formula  system  functional  remark  result
H-covered Si$_{0.5}$Ge$_{0.5}$(100) surface (2×1, 1 H on each dimer atom)  etch step (*Ge)2(*GeH)Si(OH) + H2O(g) + H2O(g) → (*Ge)2Si(OH)2 + *GeH2 + H2O(g) (H2O breaking the Si-Ge dimer bond, with a second H2O as the proton's relay), at the Si that starts bonded to O at 1.66, Ge at 2.39, Ge at 2.39 and Ge at 2.46 Å, whose 2.46 Å bond breaks, 1.22 nm² cell  transition-state theory on r2SCAN+rVV10  this method missed its lab check on barriers; one random arrangement of the alloy  log10 of the rate constant of crossing the barrier in s⁻¹ (from the adsorbed state, 25 °C) -3.8; log10 of the rate constant of crossing the barrier in s⁻¹ (from the adsorbed state, 250 °C) 2.5; log10 of the rate constant of crossing the barrier in s⁻¹ (from the adsorbed state, 600 °C) 5.9
otherwise hydrogen-terminated Si(111) surface  reaction Si2H6(g) → Si2H5* + H* (dissociative adsorption) at two neighbouring top atoms (bare Si and bare Si), 1.15 nm² cell  transition-state theory on HSE06-D3(BJ)//r2SCAN+rVV10  r2SCAN+rVV10 missed its lab check on barriers; the saddle may be that of another motion  log10 of the rate constant of crossing the barrier in s⁻¹ (from the adsorbed state, 800 °C) 11.6; log10 of the rate constant of crossing the barrier in s⁻¹ (from the adsorbed state, 1000 °C) 11.7
low-cristobalite SiO$_{2}$(101) with 4.9 single silanol groups per square nanometre  reaction O-VOCl2* + H2O → O-VOCl(OH)* + HCl (co-reactant's ligand exchange; following O-H* + VOCl3 → O-VOCl2* + HCl; the grafted V is bonded to one O of the surface), 1.63 nm² cell  transition-state theory on rev-vdW-DF2//r2SCAN+rVV10  r2SCAN+rVV10 missed its lab check on barriers; the products lie above the transition state  log10 of the rate constant of crossing the barrier in s⁻¹ (from the adsorbed state, 300 °C) 6.6; log10 of the rate constant of crossing the barrier in s⁻¹ (from the adsorbed state, 400 °C) 7.3